Simulation summary

GGA-PBE gives Pb3S4Sn (Cmmm) an E_form of -0.52 eV per atom.